Simulation summary

We ran r2SCAN+rVV10 on Ca2Cr2Si2C (space group #139) and found that its net magnetic moment is 0.6 μB per atom.